First-principles data

FeLa2P2Se [P-6m2, #187] | PBEsol | net magnetic moment 0.7 μB per atom